First-principles data

With RPBE on r²SCAN geometries, we obtain for an extra W atom in amorphous Ni50Ta50 (relaxed from the largest voids, mean over sites) (remark: not checked against measurements; a learned potential made the glass) a formation energy with μ_W = E(bulk W) of 1.19 eV and an E_sol(TS) of the lowest-barrier hop, ref. bulk W of 2.54 eV.
With r²SCAN+rVV10, we obtain for a neutral As atom on Si's site in clean Si(001)-2x1, Sb top layer (2.36 nm² simulation cell) an average bond length between As in the second atomic layer and its host neighbors of 2.57 Å, a mean length of the As atom's bonds to the host (in the third atomic layer (between the dimer rows)) of 2.45 Å, a mean length of the As atom's bonds to the host (in the fourth atomic layer (between the dimer rows)) of 2.45 Å, a mean length of the As atom's bonds to the host (in the fourth atomic layer (under a dimer row)) of 2.41 Å, a mean bond length ⟨d(As–host)⟩ for As at a site in the 6th atomic layer of 2.43 Å and a mean length of the As atom's bonds to the host (in the ninth atomic layer) of 2.43 Å.
With DD-PBE0 on r²SCAN geometries, we obtain for ordinary-density a-SiO2 from a bond-switching model, with one extra Cu atom (Fermi level at the middle of the band gap) (remark: not checked against measurements; the glass is a bond-switching model) a charge state with the lowest formation energy of 1 e.
Calculations on Si2Cl6 adsorbed on Ni-terminated δ-Ni2Si(100) (axes b < a < c) with detailed balance with unit sticking on rev-vdW-DF2 (remark: this method missed its lab check on binding energies) yield a log10 of the desorption rate constant in s⁻¹ at 200 °C of 6.4, a log10 of the desorption rate constant in s⁻¹ at 300 °C of 8.3 and a log10 of the desorption rate constant in s⁻¹ at 400 °C of 9.5.
Calculations on a surface Ru atom (bonded to 9 Ru, and to Cl and W of the adsorbate; 0.1 Å above the adsorbate-free surface's top heavy atom; one of 2 alike) beside the adsorbed product of the step WCl5 → WCl4* + Cl* on pristine Ru(0001) (at a coverage of 0.99/nm²) with r²SCAN+rVV10 (remark: the product may have lower forms) yield a length of the shortest ruthenium–ruthenium bond of 2.59 Å, a largest bonded Ru–Ru distance of 2.83 Å, a ruthenium–chlorine bond distance to the adsorbate of 2.41 Å and a ruthenium–tungsten bond distance to the adsorbate of 2.79 Å.
With r²SCAN+rVV10, we obtain for a surface Ir atom (bonded to 9 Ir, and to O of the adsorbate; 1.2 Å below the adsorbate-free surface's top heavy atom) beside intact adsorbed HCOOH on Ir(111) surface with a 1/4 ML (2×2) oxygen overlayer in fcc hollow sites (at a coverage of 0.98/nm²) a length of the shortest iridium–iridium bond of 2.71 Å, a largest bonded Ir–Ir distance of 2.74 Å and an iridium–oxygen bond distance to the adsorbate of 2.14 Å.
With B2GP-PLYP-D3(BJ)//ωB97X-D3(BJ), we obtain for GaH(PH3) → GaH + PH3 (gas phase) (remark: not checked against measurements) a bond strength (BDE, 0 K) of 0.26 eV.
Calculations on C on O's site in MgAl2O4 spinel [Fd-3m] with HSE (remark: this charge state isn't settled) yield a distance between C and its nearest neighbor O in the +4 charge state of 1.28 Å, an off-center distance of the C dopant, charge state +4 of 1.54 Å, a distance between C and its nearest neighbor O in the +3 charge state of 1.42 Å, an off-center distance of the C dopant, charge state +3 of 1.34 Å, a distance between C and its nearest neighbor Mg in the +1 charge state of 2.16 Å and an off-center distance of the C dopant, charge state +1 of 0.20 Å.
Calculations on the gas-phase dissociative ionization e⁻ + TiCl3(OtBu) → TiCl2(OtBu)⁺ + Cl + 2 e⁻ with r²SCAN-D4//ωB97X-D3(BJ) (remark: not checked against measurements) yield a thermodynamic threshold energy at 0 K of 11.89 eV.
With r²SCAN+rVV10, we obtain for P42/nmc tetragonal ZrO2, Gd on 6.25% of cation sites, compensating O vacancies on 1.56% of O sites (epitaxial constraint: polar phase (001), biaxial strain +1%, orientation of lowest energy for this phase, 1 SQS, Zr30Gd2O63) a volume/cation of 34.76 Å^3 and a (σxx + σyy)/2 with z along the plane normal, tensile positive of 5.4 GPa.
With scalar-relativistic r²SCAN, we obtain for an isolated pair of neutral Ge and As atoms (lowest electronic state found, spin-unrestricted) a net number of unpaired electrons at 1.2 Å of 1, a net number of unpaired electrons at 1.3 Å of 1, a net number of unpaired electrons at 1.4 Å of 1, a net number of unpaired electrons at 1.5 Å of 1, a net number of unpaired electrons at 1.6 Å of 1 and a net number of unpaired electrons at 1.8 Å of 1.
Calculations on W(NtBu)2(NMe2)2 adsorbed on α-cristobalite SiO2(101) with 2.4 OSiMe3 and 2.4 OH per nm² (0.61 intact molecules per nm²) with ωB97M-V//r²SCAN+rVV10 (remark: not checked against measurements; one of several forms of this termination) yield an E_ads (negative for stable adsorption) of -0.99 eV.